DFT results

We ran PBEsol on ZnSiN2(11-20) [#160] (t_film = 9.2 Å) and found that its ionisation energy is 5.5 eV.
We ran r2SCAN on Y3AlN4(11-20) [#166] (t_film = 5.0 Å) and found that its ionisation energy is 3.1 eV.